Simulation summary

DFT (LDA) predicts that AlGaInAs3 in Cm (Cm site ordering, fraction of unlike pairs = 57%) has an E_f of -0.32 eV/atom.
SevenNet-l3i5 (machine-learned potential) predicts that Mg2Hf3O8 in P63mc has a bulk modulus of 126 GPa.
DFT-PBEsol gives W8SiCN6 in Fmm2 (-3% uniaxial strain along [100]) a V/N of 10.6 Å³ per atom.
DFT-PBE gives Ag5MnCa3 in R-3 a unit-cell edge length a of 8.620 Å and a c lattice constant of 19.29 Å.
PBEsol+D3 gives 4H-SiC in P63mc a computed min. direct gap of 3.239 eV. In experiments on SiC (3C, F-43m), the smallest direct gap is 6.0 eV (298 K).
MACE-MPA-0 (machine-learned potential) gives GeNb2O6 in R3 (remark: without LO-TO splitting) a highest Γ-point phonon frequency of 902 1/cm.
DFT (LDA) gives Ge5SnN8 in I-4 a CBM effective mass of 0.20 m0.
PBE+D3 gives cubic perovskite MgKH3 (biaxially strained by +1.5% in the (001) plane, cell otherwise fixed) a softest optical mode frequency at q = 0 (negative if unstable) of 176.8 1/cm.
DFT-PBEsol predicts that zinc-blende AlAs in F-43m (+1.5% uniaxial strain along [111]) has a softest optical mode frequency at q = 0 (negative if unstable) of 347.1 1/cm.
r²SCAN+D3(BJ) gives MoWTaS6 in P3m1 ((0001) in-plane biaxial strain of +0.75%) a V/N of 18.5 Å³ per atom.
MACE-MPA-0 (machine-learned potential) gives tetragonal BaNi2As2 in I4/mmm a V/N of 20.2 Å³ per atom.
DFT-PBEsol predicts that GaInAs2 in Fdd2 has a computed bandgap of 0.00 eV. As measured, Ga0.5In0.5As (alloy, F-43m) has a band gap of 0.81 eV.